InGaSb2(100) [zincblende (110)]/InGaP2(112) [zincblende (110)] heterostructure
functional: r2SCAN+rVV10 with HSE06 band edges
ΔEv (InGaSb2 relative to InGaP2): 0.402 eV
ΔEc (InGaSb2 relative to InGaP2): -1.27 eV

CaF2(111) with a Tb2O2Te(101) overlayer
functional: r2SCAN+rVV10
ideal work of separation (W_sep): 0.639 J m-2
shortest interatomic distance across the interface: 2.31 Å
potential step due to the interface dipole: -0.216 eV